Compound  System  Method  Remark  Ground-state defect charge q for ε<sub>F</sub> at the valence-band maximum of In<sub>2</sub>O<sub>3</sub> (bixbyite) [e]  Most stable charge state for E<sub>F</sub> at the bixbyite In<sub>2</sub>O<sub>3</sub> CBM [e]
near-interface O vacancy with S incorporated in an amorphous Al<sub>2</sub>O<sub>3</sub>/bixbyite In<sub>2</sub>O<sub>3</sub>(001) stack  0.1 Å into the amorphous Al2O3 from interface 1  r²SCAN  one site in one model; shallow levels aren't counted  2  0.00